## Ba5I2O12 (Pnma, #62)
r2SCAN results
b-axis hole mass m_h,b: 1.7 m_0

## WMoSe4 (Cmm2)
r²SCAN+rVV10 results
hole effective mass along [100]: 0.84 m_0
b-axis hole mass m_h,b: 0.99 m_0
hole mass parallel to the c-axis: 1.1 m_0